Within one-shot HSE06 on r2SCAN+rVV10 orbitals and geometries, a free-standing (100) film of 8 cation layers cut from tetragonal (P42/nmc) Hf0.5Zr0.5O2 (indexed on a 3.6 × 3.6 × 5.2 Å cell, Hf and Zr in alternate planes, with 3 HCl taken up on each face per 37 Å² cell) (remark: not checked against measurements; some molecules are loosely bound and turn easily; sensitive to the arrangement of H; the k-mesh can miss a band edge) is found to have a VBM depth below the mean vacuum level of the two faces of 8.49 eV, an electron affinity averaged over both surfaces of 3.27 eV and a calculated band gap (counting any surface states) of 5.21 eV.